Simulation summary

| compound | space group | system | theory | remark | result |
|---|---|---|---|---|---|
| BiCaAsO6 | P312 | biaxially strained by -0.5% in the (11-20) plane | MACE-MPA-0+D3(BJ) (machine-learned potential) | - | elastic strain energy 0.349 meV per atom; mean in-plane stress σ∥ (positive = tensile) -0.854 GPa |
| AlGa3Sb4 | Amm2 | uniaxial [001] strain of -1.2% | DFT-LDA | - | elastic strain energy 0.788 meV per atom; axial stress under uniaxial loading (tensile positive) -0.744 GPa |
| Zn2CdS3 | I-4m2 | biaxially strained by +2.25% in the (001) plane | Stillinger-Weber (force field) | - | elastic strain energy 8.276 meV per atom; mean in-plane stress σ∥ (positive = tensile) 2.718 GPa |
| Al2ScCNO | R-3m | uniaxial [11-20] strain of +3% | GGA-PBEsol | - | elastic strain energy 9.485 meV per atom; axial stress under uniaxial loading (tensile positive) 9.021 GPa |
| Zn7HgS6Te2 | P3m1 | biaxially strained by +3% in the (0001) plane, cell otherwise fixed | GGA-PBEsol | - | elastic strain energy 17.29 meV per atom; mean in-plane stress σ∥ (positive = tensile) 3.926 GPa |
| Bi2ZnCaBa | Cmc21 | biaxially strained by +1.5% in the (001) plane | GGA-PBEsol | - | elastic strain energy 3.700 meV per atom; mean in-plane stress σ∥ (positive = tensile) 1.238 GPa |
| WSTe | R3m | -1% biaxial strain in the (0001) plane | optB88-vdW | - | elastic strain energy 2.915 meV per atom; mean in-plane stress σ∥ (positive = tensile) -2.100 GPa |
| wolframite-type TaScO4 | - | uniaxial [010] strain of -3% | PET-OMat-S (machine-learned potential) | - | elastic strain energy 5.902 meV per atom; axial stress under uniaxial loading (tensile positive) -5.285 GPa |
| Bi3S3O2 | I4/mmm | uniaxial [100] strain of +1.5% | PET-OMAD-S+D3(BJ) (machine-learned potential) | - | elastic strain energy 1.088 meV per atom; axial stress under uniaxial loading (tensile positive) 1.191 GPa |
| brookite TiO2 | - | [100], [001] shear strain component = +2.25% | rigid-ion Morse (force field) | - | elastic strain energy 1.986 meV per atom; stress in shear 2.602 GPa |
| D022 Pd3Ta | I4/mmm | biaxially strained by +3% in the (001) plane | EAM (force field) | - | elastic strain energy 9.157 meV per atom; mean in-plane stress σ∥ (positive = tensile) 2.039 GPa |
| alpha-V2Zn2O7 | - | uniaxial [001] strain of -1% | GGA-PBEsol | - | elastic strain energy 0.457 meV per atom; axial stress under uniaxial loading (tensile positive) -1.093 GPa |
| Cs2SrF4 | I4/mmm | -0.5% biaxial strain in the (001) plane | BLYP | - | elastic strain energy 0.243 meV per atom; mean in-plane stress σ∥ (positive = tensile) -0.288 GPa |
| α-Co | P63/mmc | [1-100], [0001] shear strain component = +1.5% | EAM (force field) | - | elastic strain energy 0.444 meV per atom; stress in shear 0.967 GPa |
| CdCu2SiSeTe3 | Cm | uniaxial [100] strain of -2% | r²SCAN | - | elastic strain energy 2.236 meV per atom; axial stress under uniaxial loading (tensile positive) -1.349 GPa |
| 2H-YCuO2 | P63/mmc | +3.6% shear strain between [11-20] and [1-100] | PET-OMat-S (machine-learned potential) | - | elastic strain energy 4.274 meV per atom; stress in shear 2.323 GPa |
| In4S4TeSe | Imm2 | [010], [001] shear strain component = +3% | r²SCAN | - | elastic strain energy 1.230 meV per atom; stress in shear 0.414 GPa |
| PbCdF6 | R-3 | biaxially strained by -1.5% in the (0001) plane | DFT-LDA | - | elastic strain energy 0.865 meV per atom; mean in-plane stress σ∥ (positive = tensile) -0.690 GPa |
| Pd3La4O8 | I4/mmm | biaxially strained by -0.8% in the (001) plane | MACE-MPA-0 (machine-learned potential) | - | elastic strain energy 2.170 meV per atom; mean in-plane stress σ∥ (positive = tensile) -2.913 GPa |
| Cu3AsSe4 | I-42m | uniaxial [001] strain of +0.8% | HSE | - | elastic strain energy 0.202 meV per atom; axial stress under uniaxial loading (tensile positive) 0.375 GPa |
| MgTe | F-43m | -1.2% uniaxial strain along [001] | PET-OMat-S+D3(BJ) (machine-learned potential) | - | elastic strain energy 0.100 meV per atom; axial stress under uniaxial loading (tensile positive) -0.106 GPa |
| Al2ScN3 | I-4m2 | uniaxial [100] strain of -2.25% | r²SCAN | - | elastic strain energy 5.147 meV per atom; axial stress under uniaxial loading (tensile positive) -6.220 GPa |
| cubic TaKO3 | - | uniaxial [001] strain of +2.4% | LAK | - | elastic strain energy 8.502 meV per atom; axial stress under uniaxial loading (tensile positive) 8.897 GPa |
| InSc2N3 | Immm | uniaxial ε_[100] = +3%, ε⊥ = 0 | PET-OMAD-S (machine-learned potential) | - | elastic strain energy 11.68 meV per atom; axial stress under uniaxial loading (tensile positive) 10.44 GPa |
| AlGaCdSSe3 | P1 | biaxially strained by +2% in the (001) plane | TM | doubtful: the cell isn't fully relaxed | elastic strain energy 1.715 meV per atom; mean in-plane stress σ∥ (positive = tensile) 0.586 GPa |
| 2H-WTe2 | - | uniaxial ε_[0001] = +1.6%, ε⊥ = 0 | DFT-LDA | - | elastic strain energy 0.896 meV per atom; axial stress under uniaxial loading (tensile positive) 0.711 GPa |
| Ag3PO4 | P-3m1 | uniaxial [11-20] strain of +1% | PET-OMAD-S (machine-learned potential) | - | elastic strain energy 0.269 meV per atom; axial stress under uniaxial loading (tensile positive) 0.619 GPa |
| TiSi3C4 | Amm2 | biaxially strained by +2% in the (001) plane, cell otherwise fixed | mBEEF | - | elastic strain energy 12.24 meV per atom; mean in-plane stress σ∥ (positive = tensile) 8.947 GPa |
| Ba2Br5 | Ibam | biaxially strained by -1.5% in the (001) plane | HSE12s | - | elastic strain energy 2.544 meV per atom; mean in-plane stress σ∥ (positive = tensile) -0.857 GPa |
| AlBN2 | R3m | biaxially strained by +1% in the (0001) plane | PET-MAD-S 1.6 (machine-learned potential) | - | elastic strain energy 2.807 meV per atom; mean in-plane stress σ∥ (positive = tensile) 5.593 GPa |
| Mg2CdZnO4 | Cm | +1% biaxial strain in the (001) plane | MACE-MPA-0+D3(BJ) (machine-learned potential) | - | elastic strain energy 1.061 meV per atom; mean in-plane stress σ∥ (positive = tensile) 1.301 GPa |
| RbLiWO4 | I-4 | -1.2% uniaxial strain along [001] | DFT-LDA | - | elastic strain energy 0.357 meV per atom; axial stress under uniaxial loading (tensile positive) -0.418 GPa |